First-principles data

PBEsol on r²SCAN geometries run on Na_Ti substitutional defect in amorphous Ru50Ti50, unweighted average over sites (remark: the same calculation in r2SCAN missed its lab check; a learned potential made the glass; other atoms move most in some hops; some hops don't start from their lowest state; only 1 site gave a value; sites were chosen for an easy hop of the host's atom) finished: E_a(vacancy hop) − E_a(Ti self-hop), from barrier difference minus vacancy binding = -0.89 eV